Computed values

Calculations on MgZnTe2 (space group P4/mmm) with PBEsol yield a density of states within about 0.2 eV of the Fermi level of 0.357 states/eV per atom and a mean Fermi velocity of 3.915 10⁵ m/s.
With LDA, we obtain for TiNbN2 (space group P-6m2) a density of states within about 0.2 eV of the Fermi level of 0.456 states/eV per atom and a mean Fermi velocity of 3.737 10⁵ m/s.
With PBEsol, we obtain for MoCoSi4 (space group R-3m) a density of states within about 0.2 eV of the Fermi level of 0.418 states/eV per atom.
Calculations on a two-dimensional structure of Re2SSe3 with r2SCAN yield a density of states within about 0.2 eV of the Fermi level of 0.228 states/eV per atom.
With PBE, we obtain for NiAg (space group R-3m) (remark: doubtful) a density of states within about 0.2 eV of the Fermi level of 0.973 states/eV per atom and a spin polarisation near the Fermi level of -44.90 %.
Calculations on TiSi (space group Cmmm) with LDA yield a density of states within about 0.2 eV of the Fermi level of 0.523 states/eV per atom.
Calculations on La2Ni2I (space group P-6m2) (-2.25% (11-20) biaxial strain) with SCAN yield a density of states within about 0.2 eV of the Fermi level of 0.902 states/eV per atom.
Calculations on TaTiO4 (space group Cmmm) with PBEsol yield a density of states within about 0.2 eV of the Fermi level of 0.555 states/eV per atom, a spin polarisation near the Fermi level of 35.15 % and a largest spin moment on one atom of 0.394 μB.
With LDA, we obtain for Mo2CoS4 (space group C2/m) (+1% biaxial strain in the (010) plane) a density of states within about 0.2 eV of the Fermi level of 0.527 states/eV per atom.
Calculations on ζ′-Ag2Ga with PBE (remark: doubtful) yield a density of states within about 0.2 eV of the Fermi level of 0.296 states/eV per atom.
Calculations on TiWO5 (space group Amm2) with r2SCAN yield a density of states within about 0.2 eV of the Fermi level of 0.069 states/eV per atom.
Calculations on TaWCN (space group Pmm2) (-1% (001) biaxial strain) with optB88-vdW yield a density of states within about 0.2 eV of the Fermi level of 0.088 states/eV per atom.
Calculations on PdRhCo4Pt2 (space group P2/m) with r2SCAN yield a density of states within about 0.2 eV of the Fermi level of 0.849 states/eV per atom, a spin polarisation near the Fermi level of -64.42 % and a largest spin moment on one atom of 2.074 μB.
With WC, we obtain for TaCrC2 (space group P4/mmm) (in the unit cell of TaMoC2) a density of states within about 0.2 eV of the Fermi level of 0.489 states/eV per atom, a mean Fermi velocity of 3.422 10⁵ m/s, a spin polarisation near the Fermi level of 42.41 % and a largest spin moment on one atom of 2.235 μB.
With LDA, we obtain for BeGeAs2 (space group R3m) (in the unit cell of BeSnAs2) a density of states within about 0.2 eV of the Fermi level of 0.070 states/eV per atom.
With r2SCAN+rVV10, we obtain for WPtSe4 (space group P3m1) a density of states within about 0.2 eV of the Fermi level of 0.177 states/eV per atom.